## gaseous bis(acetylacetonato)nickel (Ni(acac)2), Ni atom (bonded to 4 O), free molecule
r²SCAN+rVV10 results
internuclear distance of the nickel-oxygen bond: 1.83 Å